Simulation summary

crystal & space group & system & functional & result \\
\hline
orthorhombic LaY$_2$Ni$_2$CuSi$_5$Se & #59 & - & r2SCAN & atomic volume 17.6 A^3/atom \\
trigonal CaCdSe$_2$ & #156 & neutral vacancy on the Se sublattice, Se-rich & r2SCAN+rVV10 & energy of formation 2.83 eV \\